Calculations on LiAuH₂ [R3̄m, no. 166] (-2% [112̄0] uniaxial strain) with DFT (LDA) yield an energy relative to the unstrained cell of 0.735 meV/atom and a uniaxial stress, positive in tension of -1.095 GPa.
Calculations on Ag10PtAu [Fmmm] (+3% biaxial strain in the (100) plane) with optB88-vdW (remark: doubtful) yield an energy relative to the unstrained cell of 15.75 meV/atom.
Calculations on Ca2AsPS6 [R3] (-0.5% biaxial strain in the (0001) plane) with rVV10 yield an energy relative to the unstrained cell of 0.336 meV/atom and a mean in-plane stress, positive in tension of -0.442 GPa.
With DFT (r2SCAN), we obtain for AgGaSe2 [P-4m2] (+1.6% uniaxial strain along [110]) an energy relative to the unstrained cell of 0.531 meV/atom and a uniaxial stress, positive in tension of 0.457 GPa.
Calculations on MgZnCuInS₄ [I4̄, no. 82] (+2.25% shear, axes [001] and [110]) with DFT (PBEsol) yield an energy relative to the unstrained cell of 1.204 meV/atom and a shear stress of 0.825 GPa.
With DFT (LDA), we obtain for Si₇C [Pmm2, no. 25] (-2.4% [010] uniaxial strain) an energy relative to the unstrained cell of 6.181 meV/atom and a uniaxial stress, positive in tension of -4.865 GPa.
With SCAN+rVV10, we obtain for 2H-SiC (uniaxial strain ∥ [11̄00]: +2.4%, transverse dimensions constant) an energy relative to the unstrained cell of 9.535 meV/atom and a uniaxial stress, positive in tension of 12.26 GPa.
With SevenNet-l3i5+D3(BJ) (machine-learned potential), we obtain for Mg2Cd3S5 [Imm2] (+2% biaxial strain in the (100) plane) an energy relative to the unstrained cell of 4.731 meV/atom and a mean in-plane stress, positive in tension of 1.612 GPa.
With DFT (PBEsol), we obtain for BaTa₂O₆ [P3̄1m, no. 162] (biaxial ε∥ = -3%, (112̄0) plane) an energy relative to the unstrained cell of 11.22 meV/atom and a mean in-plane stress, positive in tension of -3.906 GPa.
Calculations on In6NP2As3 [P3m1] (+2% biaxial strain in the (0001) plane) with DFT (PBEsol) yield an energy relative to the unstrained cell of 7.389 meV/atom and a mean in-plane stress, positive in tension of 2.334 GPa.
With DFT (PBEsol), we obtain for pyrochlore Sc₂Si₂O₇ (biaxial ε∥ = -1%, (111) plane) an energy relative to the unstrained cell of 2.836 meV/atom and a mean in-plane stress, positive in tension of -5.079 GPa.
With DFT (LDA), we obtain for tungstenite (WS₂) [P6₃/mmc, no. 194] (+1.2% shear, axes [0001] and [112̄0]) an energy relative to the unstrained cell of 0.184 meV/atom and a shear stress of 0.281 GPa.
Calculations on epsilon-Ag₃Sn (biaxial ε∥ = +2%, (001) plane) with DFT (r2SCAN) (remark: doubtful) yield an energy relative to the unstrained cell of 4.985 meV/atom.
Calculations on SrAl₂C₂ [P3̄m1, no. 164] (biaxial ε∥ = +0.8%, (0001) plane) with DFT (PBEsol) yield an energy relative to the unstrained cell of 1.531 meV/atom and a mean in-plane stress, positive in tension of 2.331 GPa.
Calculations on Cu2Al2SeS3 [C2] (+2% uniaxial strain along [010], other dimensions held) with DFT (r2SCAN) yield an energy relative to the unstrained cell of 2.672 meV/atom and a uniaxial stress, positive in tension of 2.206 GPa.
Calculations on CdSiP₂ [I4̄2d, no. 122] (biaxial ε∥ = -1%, (001) plane) with DFT (PBEsol) yield an energy relative to the unstrained cell of 1.475 meV/atom and a mean in-plane stress, positive in tension of -1.072 GPa.
With DFT (PBEsol), we obtain for Ga₂AlBP₄ [P3m1, no. 156] (biaxial ε∥ = -1.5%, (101̄0) plane) an energy relative to the unstrained cell of 5.604 meV/atom and a mean in-plane stress, positive in tension of -3.380 GPa.
Calculations on Zr₂Fe₂Al [Immm, no. 71] (-3% [100] uniaxial strain) with EAM (force field) yield an energy relative to the unstrained cell of 3.561 meV/atom and a uniaxial stress, positive in tension of -2.184 GPa.
With LAK, we obtain for BN [F-43m] (+1.5% shear strain between [110] and [001]) an energy relative to the unstrained cell of 1.936 meV/atom and a shear stress of 7.026 GPa.
With DFT (LDA), we obtain for Zr₃N₄ [R3̄m, no. 166] (biaxial ε∥ = -1.6%, (0001) plane) an energy relative to the unstrained cell of 9.110 meV/atom and a mean in-plane stress, positive in tension of -7.881 GPa.
With DFT (PBEsol), we obtain for Ba₂CaZn₃O₃S₃ [R3, no. 146] (biaxial ε∥ = -1.5%, (0001) plane) an energy relative to the unstrained cell of 3.610 meV/atom and a mean in-plane stress, positive in tension of -2.014 GPa.
With DFT (PBEsol), we obtain for YScInN₃ [Imm2, no. 44] (biaxial ε∥ = -0.5%, (001) plane) an energy relative to the unstrained cell of 0.798 meV/atom and a mean in-plane stress, positive in tension of -1.955 GPa.
With MACE-MPA-0 (machine-learned potential), we obtain for ordered Ba₀.₂Ca₀.₈Te [C2/m, no. 12] (biaxial ε∥ = -1.5%, (001) plane) an energy relative to the unstrained cell of 3.624 meV/atom and a mean in-plane stress, positive in tension of -1.121 GPa.
Calculations on Lu3CuO6 [P-1] (+3% uniaxial strain along [100], other dimensions held) with MACE-MPA-0 (machine-learned potential) yield an energy relative to the unstrained cell of 7.894 meV/atom and a uniaxial stress, positive in tension of 6.622 GPa.